First-principles data

1. HfSn4Se9Te [P3m1], on the lattice of HfPt4Se9Te: BEEF-vdW calculated E_gap 0.0 eV
2. intermetallic AgNi2In [P63/mmc]: HSE12 calculated E_gap 0.0 eV
3. magnesium gallium tin nitride MgGa2SnN4 [I-42m]: evGW0@r²SCAN calculated E_gap 2.6 eV
4. BeZn3Te3S [Cm]: MN15 calculated E_gap 3.5 eV